Calculated properties

monoclinic Sb2SO6 in C2/c, no. 15 by PBEsol -> average electron effective mass 0.75 mₑ